| crystal | space group | case | theory | remark | result |
|---|---|---|---|---|---|
| Al3Bi2SbO6 | C2/m | - | LDA | - | atomic volume 13.1 Å^3/atom |
| Sr<sub>2</sub>AuZn | Amm2, No. 38 | - | SCAN | doubtful: it includes the strain energy of another functional's geometry | formation energy per atom -0.60 eV per atom |
| TlIn<sub>3</sub>H<sub>4</sub>Te<sub>4</sub> | P1, No. 1 | - | r2SCAN+D3(BJ) | doubtful: the result may have an error that comes from the set-up or the analysis | lowest optical-branch frequency at the BZ center (negative for an imaginary mode) -91.30 cm⁻¹ |
| rock-salt SrO | Fm-3m | +1.2% shear strain between [001] and [110] | PBEsol | - | lowest optical-branch frequency at the BZ center (negative for an imaginary mode) 205.4 cm⁻¹ |
| TiGaSi | Cmcm, No. 63 | at p = 9 GPa | LDA | - | atomic volume 13.5 Å^3/atom |
| LuNiAs | P6<sub>3</sub>/mmc, No. 194 | - | r²SCAN | - | bulk modulus 123 GPa |
| Li4IClBr2 | I-4 | - | r²SCAN | - | ε(0) 4.8 |
| B<sub>3</sub>Al<sub>2</sub>P<sub>4</sub>As | R3m, No. 160 | - | PBEsol | without LO-TO splitting | maximum zone-center phonon frequency (no LO-TO splitting) 750 cm⁻¹ |